First-principles data

[r2SCAN on r2SCAN+rVV10 geometries] low-density amorphous SiO2, one CO2 molecule, at the bottleneck of one simulation cell, centered 2.91 Å from the nearest atom of the unperturbed glass, shortest guest–host contact O···O 2.93 Å (remark: not checked against measurements; the glass is a bond-switching model; one of the path's saddles is unconfirmed, so the barrier may be too low; the top is approximate, as no saddle converged): barrier to permeation (highest point of the easiest path through the glass, relative to the free gas) = -0.08 eV, barrier to diffusion (highest point of the easiest path through the glass, relative to the lowest site) = 0.11 eV
[HSE06-D3(BJ)//r2SCAN+rVV10 with a ωB97M-V cluster correction] Si0.5Ge0.5(100)-(2×1), with one Cl on each dimer atom, etch step H(g) → H (on the site's neighbour Si), with none of the surface's bonds parted (the first reaction of H• near the Si-Si back bond of (*Si)2SiCl2; once the site has reacted with 1 Cl2), near the site: one Si that starts bonded to Si at 2.33, Si at 2.35, Si at 2.35 and Ge at 2.41 Å, 1.22 nm² cell (remark: r2SCAN+rVV10 missed its lab check on barriers; another bond may react more easily; includes the strain of a crowded layer; one random arrangement of the alloy; semilocal DFT tends to lower or remove radicals' barriers; the saddle may be that of another motion): activation barrier (from the adsorbed state) = 0.18 eV, transition-state energy (relative to the separated reactants) = 0.15 eV, overall barrier (largest rise from any state to a later one) = 0.18 eV
[DD-PBE0 on HSE06 geometries] aluminium nitride, Ru dopant on an Al site, charge -2, spin 3/2, about C3v symmetry, nucleus: Al with 4 N at 1.82 to 1.91 Å, 3.27 Å from the atom with the most spin, mean of 3 alike: quadrupole coupling eQVzz/h of ²⁷Al = -5.65 MHz, net spin on the atom (in its Voronoi cell) = 0.009 electrons
[r2SCAN+rVV10] ZrF4(-111) in the β phase, ligand transfer F* + Ga(NMe2)3 → NMe2* + GaF(NMe2)2, which hands NMe2 to a top Zr atom (originally bonded to 6 F), cell area 1.80 nm²: length of the new N-Zr bond in the product = 1.97 Å